{"compound": "triclinic ordered ZrS0.4Se1.6", "space_group": "P-1", "system": "point defect As_S, 1 of 4 replaced", "method": "HSE06+D3(BJ)", "remark": "doubtful: it includes the strain energy of another functional's geometry", "substitution energy E_sub [eV]": 2.84}
{"compound": "cubic Zr3Zn3N", "space_group": "Fd-3m", "system": "point defect Hf_Zr, 1 of 12 replaced", "method": "WC", "remark": "doubtful: it includes the strain energy of another functional's geometry", "substitution energy E_sub [eV]": 0.08}
{"compound": "Cr23C6", "space_group": "Fm-3m", "system": "Mo substituting for Cr (3-fold site), 1 in 23", "method": "optB88-vdW", "remark": "doubtful: it includes the strain energy of another functional's geometry", "substitution energy E_sub [eV]": 0.75}
{"compound": "β-Nb2C", "space_group": "P-31m", "system": "La substituting for Nb, 1 in 18", "method": "HSE06", "substitution energy E_sub [eV]": 4.03}
{"compound": "TaMoN", "space_group": "P4/nmm", "system": "Nb substituting for Ta, 1 in 8", "method": "r2SCAN+SOC", "remark": "doubtful: it includes the strain energy of another functional's geometry", "substitution energy E_sub [eV]": -0.08}
{"compound": "triclinic Y6NiBr10", "space_group": "P-1", "system": "point defect Te_Br (site 4 of 5), 1 of 20 replaced", "method": "MACE-MPA-0+D3(BJ) (machine-learned potential)", "substitution energy E_sub [eV]": 1.76}
{"compound": "In7NP3As3", "space_group": "Imm2", "system": "Ga substituting for In (site 7 of 7), 1 in 14", "method": "r2SCAN+D3(BJ)", "remark": "doubtful: it includes the strain energy of another functional's geometry", "substitution energy E_sub [eV]": -0.20}
{"compound": "tetragonal K2HgSnSe4", "space_group": "I-42m", "system": "point defect Bi_Hg, 1 of 4 replaced", "method": "r²SCAN", "substitution energy E_sub [eV]": 0.98}
{"compound": "trigonal Sc9In3O2", "space_group": "P-3m1", "system": "point defect S_O, 1 of 4 replaced", "method": "r²SCAN", "substitution energy E_sub [eV]": 2.85}
{"compound": "rock-salt BaO", "space_group": "Fm-3m", "system": "Si substituting for O, 1 in 27", "method": "SevenNet-l3i5 (machine-learned potential)", "substitution energy E_sub [eV]": 7.39}
{"compound": "monoclinic GaAlBAs3", "space_group": "Pm", "system": "point defect Si_As (site 6 of 6), 1 of 24 replaced", "method": "HSE06", "substitution energy E_sub [eV]": 1.21}
{"compound": "rhombohedral Ru3Co5Si8", "space_group": "R3", "system": "point defect Pt_Co (next to 7 Si), 1 of 10 replaced", "method": "PET-OMat-S (machine-learned potential)", "substitution energy E_sub [eV]": 0.16}